DFT results

| formula | case | functional | remark | principal ⁷³Ge hyperfine value (smallest in size) [MHz] | principal ⁷³Ge hyperfine value (middle in size) [MHz] | principal ⁷³Ge hyperfine value (largest in size) [MHz] |
|---|---|---|---|---|---|---|
| corundum (Al₂O₃) | nearest-neighbor Mg_Al–Ge_Al pair, charge +1, spin 1/2, about C1 symmetry, nucleus: Ge with 6 O at 1.86 to 1.95 Å, part of the defect, 4.0 Å from the atom with the most spin | HSE06 hybrid DFT | HSE06, which gave the structure, may spread the hole too far; the isotropic part lacks core polarization | 0.05 | -0.05 | 0.06 |
| rutile GeO₂ | nearest-neighbor N_O–N_O pair, charge -1, spin 1/2, about C1 symmetry, nucleus: Ge with 5 O at 1.87 to 1.93 Å and 1 N at 1.90 Å, 1.9 Å from the atom with the most spin | HSE06 hybrid DFT | the isotropic part lacks core polarization | 18.4 | 18.5 | 19.9 |